hydroxylated monoclinic HfO₂(1̄11) with terminal and bridging OH densities of 2.3 and 2.3 nm⁻² respectively, band of the bend of OH bonded to two Hf (the 3rd highest in wavenumber of 5 such; 2 modes per cell) at the reacting site before the step O-H* + RuCp2 → O-Ru(C5H5)* + CpH, simulation cell of 1.3 nm² | PBEsol (remark: such values missed their lab check in r2SCAN+rVV10) | harmonic wavenumber (intensity-weighted mean) 807 cm-1